Calculated properties

Calculations on a Si$_{C}$-Mg$_{Si}$ pair in 4H-SiC (on the quasi-cubic site of C and the quasi-cubic site of Si, net spin 1 μB at charge -1 and 0 μB at charge -2) with r2SCAN (remark: the pair isn't bound at some charges) yield a configuration coordinate displacement ΔQ for the -1/-2 transition of 0.76 amu^½ Å and a maximum displacement of any atom between the q = -1 and q = -2 geometries of 0.06 angstrom.

Calculations on a H$_{i}$-V$_{N}$ pair in beta-Si$_3$N$_4$ (N site surrounded by 3 Si atoms averaging 1.73 Å away, m$_{tot}$(q = +1) = 1 μB, m$_{tot}$(q = 0) = 0 μB, q = 0 not in its ground-state configuration) with HISS (remark: one charge is never the lowest (negative U)) yield a configuration coordinate displacement ΔQ for the +1/0 transition of 2.74 amu^½ Å and a maximum displacement of any atom between the q = +1 and q = 0 geometries of 0.30 angstrom.